First-principles data

Nd$_6$N$_3$S$_4$Br (space group Pnma, orthorhombic)
functional: r2SCAN shifted to the HSE06 gap
refractive index in the long-wavelength limit: 2.48
high-frequency dielectric constant: 6.17
optical constant n at 589 nm: 2.65
long-wavelength birefringence: 0.046
optical birefringence at 589 nm: 0.068
absorption threshold for vertical transitions at α = 1 μm⁻¹: 2.51 eV

LaIrPtAl$_2$ intermetallic (space group P4/nmm, tetragonal)
functional: r2SCAN
G-modulus: 43.1 GPa
modulus of elasticity: 117 GPa
negative ratio of transverse to axial strain: 0.35
density: 10.1 g/cm3
inverse volume compressibility: 132 GPa
universal elastic anisotropy (A$_U$): 0.02

SrZnIn$_2$ intermetallic (space group Cmcm, orthorhombic)
functional: r2SCAN
absolute value of the nuclear quadrupole coupling constant of zinc: 3.52 MHz
position of the highest-frequency peak in the zinc NQR spectrum: 0.997 MHz
principal component of the electric field gradient at the indium site: 7.69 ×10²¹ V/m²
electric field gradient asymmetry η at the indium nucleus: 0.21
absolute value of the nuclear quadrupole coupling constant of indium: 143 MHz
position of the highest-frequency peak in the indium NQR spectrum: 23.8 MHz

lanthanum indate (LaInO$_3$) (space group Imma, orthorhombic)
functional: r2SCAN
stiffness coefficient c$_{11}$: 234 GPa
stiffness coefficient c$_{12}$: 91.6 GPa
stiffness coefficient c$_{13}$: 120 GPa
stiffness coefficient c$_{22}$: 200 GPa
stiffness coefficient c$_{23}$: 122 GPa
stiffness coefficient c$_{33}$: 301 GPa

YNi5Ge2 (space group Immm)
functional: r2SCAN
cell volume per atom: 14 Å³/atom

Ba$_6$Sn$_2$Ge (barium tin germanide) (space group P-62m, hexagonal)
functional: HSE06
calculated band gap in the presence of spin-orbit coupling: 0.00 eV

YNi$_2$Al$_5$ intermetallic (space group I4/mmm, tetragonal)
functional: r2SCAN
λ$_{dip}$ (reflectance): 520 nm
minimum reflectance of the dip: 44 %

TbIr2Ge2 (space group P4/nmm, #129)
functional: r2SCAN
density of electronic states at ε$_F$: 0.45 per eV per atom

MoSeS$_3$Cl (space group P-1, triclinic)
functional: r2SCAN+rVV10
m*$_{DOS}$ (electrons): 3.2 m₀
effective conduction band density of states (300 K): 1.5e+20 per cm³
energy separation to the next conduction band: 0.42 eV
valence-band hole effective mass: 2.2 m₀
m$_{dh}$*: 2.8 m₀
effective valence band density of states (300 K): 1.2e+20 per cm³

Y4Ir2Ga (space group R-3m)
functional: r2SCAN
formation energy per atom: -0.8 eV/atom

KMgFe$_2$Cl$_8$ (potassium magnesium iron chloride) (space group C2/m, monoclinic)
functional: r2SCAN+U+rVV10
cell volume per atom: 26 Å³/atom

Ra$_2$CuCl$_6$ (radium copper chloride) (space group P2$_1$/c, monoclinic)
functional: r2SCAN+rVV10
m*$_{DOS}$ (electrons): 12 m₀
effective conduction band density of states (300 K): 1.1e+21 per cm³
separation between the lowest conduction band and the next one of the same spin: 0.00 eV
separation between E$_c$↑ and E$_c$↓: 3.82 eV
valence-band hole effective mass: 14 m₀
m$_{dh}$*: 6.0 m₀